non-crystalline SiO2 carrying 4.1 OH per nm² of surface, C atom (in a molecule with no bond to the surface; bonded to 2 H and 2 C; one of 2 alike) of intact adsorbed BuNH2, coverage 0.69 per nm² | HSE06 ΔSCF on r²SCAN+rVV10 geometries (remark: not checked against measurements; one small patch, and a learned potential made the glass; the surface is metastable, as it has a lower form) | core-level C 1s binding-energy shift (relative to C bonded to 2 H and 2 C in gaseous BuNH2, 1.52 and 1.52 Å from its heavy neighbours) -0.71 eV